Simulation summary

| Formula | Space group | System | Method | Calculated optical gap (first bright exciton, based on the G₀W₀ band gap) [eV] |
|---|---|---|---|---|
| LiSr₂ReO₆ | I4/m, #87 | gap: G0W0 | the Bethe-Salpeter equation (on r2SCAN's bands, from G0W0's gap) | 3.21 |